trigonal IrLi2AgH6 [No. 164] | DFT-LDA | V/N 9.9 Å³/atom
tetragonal GaSc5P6 [No. 123] | PET-OMAD-S (machine-learned potential) | V/N 18.0 Å³/atom